## glassy InGaZnO4, O atom (neighbours Ga at 1.94 Å (which has 5 O), In at 2.08 Å (6 O), Zn at 2.12 Å (5 O), In at 2.39 Å (6 O); 2.18 Å from the defect) at an O vacancy (charge +2; the missing O was bonded to 1 In and 3 Zn; nearest metals Zn at 2.0 Å, Zn at 2.1 Å, In at 2.3 Å, Zn at 2.6 Å and In at 3.2 Å), 1 eV broadening, energies calibrated against the measured ZnO peak
r2SCAN with half a core hole results
remark: such values missed their lab check; a learned potential made the glass
E_onset (O K-edge, σ = 0.25 Mb): 531.58 eV
center of gravity of the O K-edge absorption from 528 to 548 eV: 538.80 eV
position of the 1st of 4 absorption peaks at the O K edge: 533.9 eV
O K-edge NEXAFS peak energy (2nd peak out of 4): 536.9 eV
O K-edge XANES peak position (peak 3 of 4): 538.5 eV
energy of the 4th of 4 peaks in the oxygen K-edge X-ray absorption spectrum: 542.3 eV

## amorphous SiO2 with 4.1 OH/nm², functionalized by O-H* + MoO2Br2 → O-MoO2Br* + HBr, H2 adsorbed, 1.45 nm² supercell
optB88-vdW//r2SCAN+rVV10 results
remark: not checked against measurements; one patch of a glass that a learned potential made; the slab has a lower form
adsorption energy for molecular (undissociated) adsorption, negative if favourable: -0.17 eV